Computed values

| Crystal | Symmetry | Case | Method | Remark | Result |
|---|---|---|---|---|---|
| HfTaN | P4/nmm, no. 129 | point defect Cl_i | r²SCAN | - | V(host + one Cl atom) − V(host) 14.8 Å^3; change in total cell magnetisation on addition of one chlorine atom 0.00 Bohr magnetons |
| Hg2CdTe3 | Cc, no. 9 | point defect Cl_i | r²SCAN+rVV10 | - | V(host + one Cl atom) − V(host) 23.5 Å^3; change in total cell magnetisation on addition of one chlorine atom 0.00 Bohr magnetons |
| TiMoAl6 | P4/mmm, no. 123 | point defect Cl_i | r²SCAN | - | V(host + one Cl atom) − V(host) 27.7 Å^3; change in total cell magnetisation on addition of one chlorine atom 0.00 Bohr magnetons |
| Pt2Ge5 | C2/c, no. 15 | point defect Cl_i | r²SCAN | - | V(host + one Cl atom) − V(host) 49.8 Å^3; change in total cell magnetisation on addition of one chlorine atom 0.00 Bohr magnetons |
| ZrMoN | P4/nmm, no. 129 | point defect Cl_i | r²SCAN | with one N atom pushed out of its site | V(host + one Cl atom) − V(host) 16.2 Å^3 |
| monoclinic dysprosia | C2/m, no. 12 | point defect Cl_i | r²SCAN | 4f moments left out | V(host + one Cl atom) − V(host) 21.5 Å^3; change in total cell magnetisation on addition of one chlorine atom 1 Bohr magnetons |
| In2Te | P-3m1, no. 164 | point defect Cl_i | r²SCAN+rVV10 | - | V(host + one Cl atom) − V(host) 56.7 Å^3; change in total cell magnetisation on addition of one chlorine atom 0.00 Bohr magnetons |
| Zr5O2N5 | C2/m, no. 12 | point defect Cl_i | r²SCAN | with one O atom pushed out of its site | V(host + one Cl atom) − V(host) 18.4 Å^3 |
| Ba2Nb5O9 | P4/mmm | interstitial Cl | r²SCAN | with one O atom pushed out of its site | V(host + one Cl atom) − V(host) 23.8 Å^3 |
| Cd3BeSe4 | P-43m, no. 215 | point defect Cl_i | r²SCAN+rVV10 | - | V(host + one Cl atom) − V(host) 17.2 Å^3; change in total cell magnetisation on addition of one chlorine atom 0.98 Bohr magnetons |
| Zr3RuO | Cmcm, no. 63 | point defect Cl_i | r²SCAN | with one O atom pushed out of its site | V(host + one Cl atom) − V(host) 25.4 Å^3 |
| ordered Hf0.25Ti0.75N | Pm-3m, no. 221 | point defect Cl_i | r²SCAN | - | V(host + one Cl atom) − V(host) 24.3 Å^3; change in total cell magnetisation on addition of one chlorine atom 0.00 Bohr magnetons |